When Pnma LaYO3(100) on P-6m2 WN(10-10) is calculated with r²SCAN+rVV10 (remark: this method missed its lab check), the static permittivity of the film's bulk crystal along the normal is 27.6 and the electronic permittivity of the film's bulk crystal along the normal is 4.32.